Compound; Symmetry; Method; ⟨q_Bader⟩(C) [e]; ⟨q_Bader⟩(H) [e]; ⟨q_Bader⟩(O) [e]; ⟨q_Bader⟩(N) [e]
C11H11N5O7; Cc; r²SCAN+rVV10; 0.37; 0.16; -0.60; -0.33